* Na3TaO4 (#12), gap: HSE06, wavelength: 589, thickness: 500: r2SCAN with independent particles and HSE06's gap spread of the absorption onset energy E_onset between polarisations 0.54 eV, linear absorption coefficient at a wavelength of 589 nm 0.00 per μm, ε∞ (IPA) 2.84, Abbe's number 41.0